4H-SiC (space group P63mc, No. 186), Te_{C}, 4H structure, k site of the C sublattice, defect charge +2, 1e20 defects per cm³, phonon-carrier scattering excluded / r²SCAN + T-matrix and Boltzmann transport (remark: this method missed its lab check on dopants that give free carriers; the defect's scattering is probably a little low) / mean defect scattering rate of 2 THz phonons: 2.3 ns⁻¹ / mean defect scattering rate of 3 THz phonons: 50 ns⁻¹ / mean defect scattering rate of 4 THz phonons: 540 ns⁻¹ / mean defect scattering rate of 6 THz phonons: 80 ns⁻¹ / mean defect scattering rate of 8 THz phonons: 100 ns⁻¹ / mean defect scattering rate of 12 THz phonons: 140 ns⁻¹